Compound & Space group & Case & Method & Workfunction [eV] \\
\hline
NbPd$_{2}$Zr$_{3}$ & P4/mmm, No. 123 & (101) surface plane, thickness t = 12.7 Å & HSE & 3.85 \\